DFT results

crystal & symmetry & system & functional & result \\
\hline
InGa₄P₃Sb₂ & R3m, rhombohedral & +3% biaxial strain in the (0001) plane, other dimensions held & r2SCAN50 & calculated direct band gap 2.133 eV; E_strain 24.70 meV per atom; half-trace of the in-plane stress tensor (compression negative) 5.111 GPa \\
CaS2 & I4/mcm & - & AK13 & calculated direct band gap 3.085 eV \\
BiGaSe₃ & R3m, rhombohedral & - & r2SCAN+D3(BJ) & calculated direct band gap 0.885 eV \\
Ba4BiAsO8 & Cmmm & -0.75% uniaxial strain along [100] & hybrid DFT (HSE06) & calculated direct band gap 3.226 eV; E_strain 0.382 meV per atom; uniaxial stress (+ tensile, − compressive) -0.997 GPa \\
K2CdTiO4 & I-4 & - & QSGW & calculated direct band gap 6.632 eV \\
Mg₂LiGaS₄ & I-42m, tetragonal & - & PBE0 & calculated direct band gap 5.068 eV \\
Sc2GaAl2N5 & R-3m & - & r2SCAN0 & calculated direct band gap 3.739 eV \\
BaSnF₆ & R-3m, rhombohedral & - & hybrid DFT (HSE06) & calculated direct band gap 7.551 eV \\